γ-molybdenum monocarbide (space group P-6m2) / DFT-HSE06 / density of states within about 0.2 eV of the Fermi energy 0.144 states/eV per atom
ZrCo2Sb2 (space group P-3m1) / DFT-r2SCAN / density of states within about 0.2 eV of the Fermi energy 0.710 states/eV per atom
Ru3Ga (space group Fm-3m) / LAK / density of states within about 0.2 eV of the Fermi energy 0.722 states/eV per atom / average electron speed at the Fermi level 2.963 10⁵ m/s / spin polarisation near the Fermi level 71.58 % / maximum local spin moment 1.902 Bohr magnetons
TiTcPdAl (space group F-43m) / DFT-PBEsol / density of states within about 0.2 eV of the Fermi energy 0.107 states/eV per atom / shear modulus (VRH average) 101.9 GPa / Hill-averaged Young's modulus 261.6 GPa / elastic stiffness c11 345.3 GPa / elastic stiffness c12 130.0 GPa / elastic stiffness c44 98.18 GPa
Zr2CoPdSi2 (space group C2/m) / DFT (LDA) / density of states within about 0.2 eV of the Fermi energy 0.553 states/eV per atom
TaPtSSe3 (space group P3m1) / LDA (VWN) / density of states within about 0.2 eV of the Fermi energy 0.388 states/eV per atom
TiPdGe (space group P-6m2) / DFT-PBEsol / density of states within about 0.2 eV of the Fermi energy 0.552 states/eV per atom / average electron speed at the Fermi level 3.490 10⁵ m/s / shear modulus (VRH average) 65.98 GPa / Hill-averaged Young's modulus 174.7 GPa / ΔE (vs. Pnma phase) 73.28 meV per atom / Voigt-Reuss-Hill Poisson ratio ν_VRH 0.324
Pd2Se3 (space group R-3m), at 1 GPa / rVV10 / density of states within about 0.2 eV of the Fermi energy 0.573 states/eV per atom
Mn2CoIn (space group F-43m) / DFT-PBEsol (remark: doubtful) / density of states within about 0.2 eV of the Fermi energy 0.553 states/eV per atom / average electron speed at the Fermi level 1.745 10⁵ m/s / spin polarisation near the Fermi level 18.48 % / maximum local spin moment 3.081 Bohr magnetons / E_MCA (positive: easy axis, negative: easy plane) 0.000 meV per atom / Ku 0.000 MJ/m³
HfTi5C4 (space group P3m1) / rev-vdW-DF2 / density of states within about 0.2 eV of the Fermi energy 0.329 states/eV per atom
B11 TiAu (space group P4/nmm), uniaxially strained by +1.6% along [001], zero transverse strain / r2SCAN-L / density of states within about 0.2 eV of the Fermi energy 0.527 states/eV per atom / average electron speed at the Fermi level 3.986 10⁵ m/s / E(ε) − E(0) 2.009 meV per atom / axial stress under uniaxial loading (tensile positive) 2.712 GPa
FeSnAl (space group I4mm) / PBEsol+SOC / density of states within about 0.2 eV of the Fermi energy 0.220 states/eV per atom / maximum local spin moment 1.169 Bohr magnetons / magnitude of the largest atomic orbital magnetic moment 0.043 Bohr magnetons
Mo2GaC (space group P-6m2), +1.5% shear strain between [1-100] and [11-20] / MS0 (remark: doubtful: the average over energy may be far from the value at the Fermi level itself, and can even change the other way) / density of states within about 0.2 eV of the Fermi energy 0.538 states/eV per atom
PtGe4S3Te2 (space group I4mm) / DFT-PBEsol / density of states within about 0.2 eV of the Fermi energy 0.317 states/eV per atom
Zr4SnC2Sb (space group P-6m2), at 9 GPa / DFT-PBEsol / density of states within about 0.2 eV of the Fermi energy 0.425 states/eV per atom
WRu3 (space group Pm-3m) / LAK / density of states within about 0.2 eV of the Fermi energy 0.883 states/eV per atom / average electron speed at the Fermi level 4.894 10⁵ m/s